formula	space group	method	result
VO	Pmmn	Boltzmann equation in r2SCAN+U	share of the lattice thermal conductivity that is tunnelling between modes at 300 K by the Boltzmann equation in r2SCAN+U 0.00 %; mean width of the phonons, as a share of their frequency, at 300 K by the Boltzmann equation in r2SCAN+U 0.50 %
NiTi2O10P2	P2_1/c	Boltzmann equation in r2SCAN+U	share of the lattice thermal conductivity that is tunnelling between modes at 300 K by the Boltzmann equation in r2SCAN+U 9.38 %; mean width of the phonons, as a share of their frequency, at 300 K by the Boltzmann equation in r2SCAN+U 1.55 %
CrAlCl6	C2	Boltzmann equation in r2SCAN+U+rVV10	share of the lattice thermal conductivity that is tunnelling between modes at 300 K by the Boltzmann equation in r2SCAN+U 1.96 %; mean width of the phonons, as a share of their frequency, in r2SCAN+U at 300 K 1.1 %
Ta2NiMg2O8	C2/c	Boltzmann equation in r2SCAN+U	share of the lattice thermal conductivity that is tunnelling between modes at 300 K by the Boltzmann equation in r2SCAN+U 9.00 %; mean width of the phonons, as a share of their frequency, at 300 K by the Boltzmann equation in r2SCAN+U 1.60 %
NiCu2O3	Pmmn	Boltzmann equation in r2SCAN+U	share of the lattice thermal conductivity that is tunnelling between modes at 300 K by the Boltzmann equation in r2SCAN+U 1.76 %; mean width of the phonons, as a share of their frequency, at 300 K by the Boltzmann equation in r2SCAN+U 1.50 %
fresnoite-type V3Rb2O8	-	Boltzmann equation in r2SCAN+U	share of the lattice thermal conductivity that is tunnelling between modes at 300 K by the Boltzmann equation in r2SCAN+U 50.56 %; mean width of the phonons, as a share of their frequency, at 300 K by the Boltzmann equation in r2SCAN+U 6.97 %
SnFeLaCaO6	Pc	Boltzmann equation in r2SCAN+U	share of the lattice thermal conductivity that is tunnelling between modes at 300 K by the Boltzmann equation in r2SCAN+U 14.36 %; mean width of the phonons, as a share of their frequency, at 300 K by the Boltzmann equation in r2SCAN+U 2.61 %
Zr2CrO6	P-1	Boltzmann equation in r2SCAN+U	share of the lattice thermal conductivity that is tunnelling between modes at 300 K by the Boltzmann equation in r2SCAN+U 6.37 %; mean width of the phonons, as a share of their frequency, at 300 K by the Boltzmann equation in r2SCAN+U 2.53 %
NiBiO4	I4_1md	Boltzmann equation in r2SCAN+U	share of the lattice thermal conductivity that is tunnelling between modes at 300 K by the Boltzmann equation in r2SCAN+U 3.53 %; mean width of the phonons, as a share of their frequency, in r2SCAN+U at 300 K 1.6 %
MnTaO4	P-1	Boltzmann equation in r2SCAN+U	share of the lattice thermal conductivity that is tunnelling between modes at 300 K by the Boltzmann equation in r2SCAN+U 4.29 %; mean width of the phonons, as a share of their frequency, at 300 K by the Boltzmann equation in r2SCAN+U 1.57 %
SrCo2(AsO4)2	P-1	Boltzmann equation in r2SCAN+U	share of the lattice thermal conductivity that is tunnelling between modes at 300 K by the Boltzmann equation in r2SCAN+U 33.11 %; mean width of the phonons, as a share of their frequency, at 300 K by the Boltzmann equation in r2SCAN+U 4.72 %
V4MgO9	P4/n	Boltzmann equation in r2SCAN+U	share of the lattice thermal conductivity that is tunnelling between modes at 300 K by the Boltzmann equation in r2SCAN+U 37.65 %; mean width of the phonons, as a share of their frequency, at 300 K by the Boltzmann equation in r2SCAN+U 6.53 %
Cr2O(PO4)	C2/c	Boltzmann equation in r2SCAN+U	share of the lattice thermal conductivity that is tunnelling between modes at 300 K by the Boltzmann equation in r2SCAN+U 6.87 %; mean width of the phonons, as a share of their frequency, in r2SCAN+U at 300 K 1.8 %
ZrNiLa2O6	P2_1/c	Boltzmann equation in r2SCAN+U	share of the lattice thermal conductivity that is tunnelling between modes at 300 K by the Boltzmann equation in r2SCAN+U 12.00 %; mean width of the phonons, as a share of their frequency, in r2SCAN+U at 300 K 2.9 %
V2Ga4O9	P-3c1	Boltzmann equation in r2SCAN+U	share of the lattice thermal conductivity that is tunnelling between modes at 300 K by the Boltzmann equation in r2SCAN+U 16.85 %; mean width of the phonons, as a share of their frequency, in r2SCAN+U at 300 K 2.9 %
mullite-type Fe4Bi2O9	-	Boltzmann equation in r2SCAN+U	share of the lattice thermal conductivity that is tunnelling between modes at 300 K by the Boltzmann equation in r2SCAN+U 12.82 %; mean width of the phonons, as a share of their frequency, at 300 K by the Boltzmann equation in r2SCAN+U 3.03 %
CrTaO4 (chromium tantalate)	C2/m	Boltzmann equation in r2SCAN+U	share of the lattice thermal conductivity that is tunnelling between modes at 300 K by the Boltzmann equation in r2SCAN+U 0.90 %; mean width of the phonons, as a share of their frequency, at 300 K by the Boltzmann equation in r2SCAN+U 0.90 %
Nb2Ti3Co3Li4O16	Cm	Boltzmann equation in r2SCAN+U	share of the lattice thermal conductivity that is tunnelling between modes at 300 K by the Boltzmann equation in r2SCAN+U 23.00 %; mean width of the phonons, as a share of their frequency, at 300 K by the Boltzmann equation in r2SCAN+U 3.90 %
Na2SO3 (sodium sulphite)	P-3	Boltzmann equation in r2SCAN+U+rVV10	share of the lattice thermal conductivity that is tunnelling between modes at 300 K by the Boltzmann equation in r2SCAN+U 34.94 %; lattice thermal conductivity in its worst direction at 300 K by the Boltzmann equation in r2SCAN+U 1.05 W/(m K); ratio of the best direction's lattice thermal conductivity to the worst's at 300 K by the Boltzmann equation in r2SCAN+U 1.40; mean width of the phonons, as a share of their frequency, at 300 K by the Boltzmann equation in r2SCAN+U 6.59 %; mean lattice thermal conductivity in r2SCAN+U with dispersion forces at 300 K 1.33 W/(m K)
V3SnO8	P1	Boltzmann equation in r2SCAN+U	share of the lattice thermal conductivity that is tunnelling between modes at 300 K by the Boltzmann equation in r2SCAN+U 4.00 %; mean width of the phonons, as a share of their frequency, at 300 K by the Boltzmann equation in r2SCAN+U 1.30 %
NiMnO2F2	P2/c	Boltzmann equation in r2SCAN+U	share of the lattice thermal conductivity that is tunnelling between modes at 300 K by the Boltzmann equation in r2SCAN+U 1.85 %; mean width of the phonons, as a share of their frequency, at 300 K by the Boltzmann equation in r2SCAN+U 0.83 %
Ni5Li3O10	P1	Boltzmann equation in r2SCAN+U	share of the lattice thermal conductivity that is tunnelling between modes at 300 K by the Boltzmann equation in r2SCAN+U 7.00 %; mean width of the phonons, as a share of their frequency, at 300 K by the Boltzmann equation in r2SCAN+U 1.80 %
SrV2As2O8F2	P1	Boltzmann equation in r2SCAN+U	share of the lattice thermal conductivity that is tunnelling between modes at 300 K by the Boltzmann equation in r2SCAN+U 11.17 %; mean width of the phonons, as a share of their frequency, at 300 K by the Boltzmann equation in r2SCAN+U 1.97 %
Sr2CoSe3O9	P-1	Boltzmann equation in r2SCAN+U	share of the lattice thermal conductivity that is tunnelling between modes at 300 K by the Boltzmann equation in r2SCAN+U 27.65 %; mean width of the phonons, as a share of their frequency, in r2SCAN+U at 300 K 4.0 %